## alpha-LiH2N
DFT-PBEsol results
calculated largest gap near EF: 3.250 eV
calculated gap between the highest occupied and lowest unoccupied levels: 3.250 eV

## tetragonal ordered PbS0.5Se0.5 [P4/nmm, #129], neutral S antisite on the Se site, relative to the pure elements, supercell of 32 atoms
DFT-PBEsol results
E_f: 0.0 eV

## scheelite-type PWO [I41/a, #88]
HSE06@PBE results
calculated smallest valence-to-conduction band gap at the same k-point: 4.310 eV
measured: band gap 3.9 eV (scheelite)

## orthorhombic NiPt3Pd2Au2 [Fmm2, #42]
DFT-PBE results
remark: doubtful: the average over energy may be far from the value at the Fermi level itself, and can even change the other way
density of states N(E) averaged over approximately EF ± 0.4 eV: 1.231 states/eV per atom
spin polarization ratio near the Fermi energy: -30.15 %